Simulation summary

revPBE+D3(BJ) predicts that LiBSe2 (P3m1) (+3% biaxial strain in the (0001) plane) has a volume per atom of 18.1 A^3/atom. PBE predicts that GeSiO₄ (P2₁2₁2) (at p = 4 GPa) has a longest Si bond length in the first coordination shell of 1.838 angstrom and a volume change of -1.483 %. When unstrained B13C2 (R-3m) is measured, a = 5.67, c = 12.19 Å. When unstrained B6.5C (alloy, R-3m) is measured, the density is 2.44 g/cm³ (X-ray). r²SCAN gives B13C2 (R-3m) (-0.75% biaxial strain in the (10-10) plane) a c-axis length of 12.00 angstrom, a D_calc of 2.485 g cm⁻³, a mean distance to the closest neighbouring atom of 1.627 angstrom, a minimum first-shell distance around C of 1.432 angstrom, a longest C bond length in the first coordination shell of 1.603 angstrom and an out-of-plane strain ε⊥ for the (10-10) orientation of 0.272 %. PBEsol predicts that In₃Ga₂AlP₆ (Cm) (+2% uniaxial strain parallel to [100]) has an electron effective mass m* of 0.09 m0. PET-OMat-S (machine-learned potential) predicts that Hf2ZrSiO8 (Cm) (at 7.5 GPa) has a volume per atom of 11.8 A^3/atom. r²SCAN gives Ge₃SiO₈ (Cmmm) ((100) in-plane biaxial strain of +0.5%) an electron effective mass m* of 0.30 m0. PW91 predicts that MnCoPd₃Ni₃ (P-4m2) (+3% equibiaxial strain in (100), other strain components zero) has a D(E) averaged from about 0.2 eV below to about 0.2 eV above EF of 1.057 states/eV per atom, a spin polarisation near the Fermi level of -64.53 % and a maximum atom-resolved spin moment of 3.612 μB. PET-MAD-S 1.6 (machine-learned potential) gives Ga₂In₃P₃As₂ (Imm2) a B0 of 64 GPa.